Simulation summary

Ag3Cu2NiPb2 intermetallic [Amm2, orthorhombic] by PBE => calculated VBM–CBM gap 0.00 eV
Li16Sb2N8O [R-3, rhombohedral] by PBE0@PBE => calculated VBM–CBM gap 4.25 eV
PbCl2 (plumbous chloride), 2D sheet, on the lattice of PbBr2 by HSE06@PBE => calculated VBM–CBM gap 3.95 eV
ruthenium nickel germanide (RuNi3Ge4) [Pm, monoclinic] by PBE => calculated VBM–CBM gap 0.00 eV